Simulation summary

| formula | symmetry | system | functional | result |
|---|---|---|---|---|
| La2Co3PtAs4 | P-4m2, No. 115 | neutral Co(As) center (site 2 of 3), periodic cell with 30 atoms | DFT (r2SCAN) | density of electronic states g(E) within roughly 0.4 eV on either side of the Fermi level 0.514 states/eV per atom; spin polarisation of the electronic states near the Fermi level -14.33 %; total magnetization of the cell 7.265 Bohr magnetons; largest on-site spin moment 1.918 Bohr magnetons |
| Heusler TiCo2Al | Fm-3m, No. 225 | Rh(Co) center, site fraction 1/16 | r²SCAN+rVV10 | density of electronic states g(E) within roughly 0.4 eV on either side of the Fermi level 0.341 states/eV per atom; total magnetization of the cell 8.001 Bohr magnetons; largest on-site spin moment 0.940 Bohr magnetons |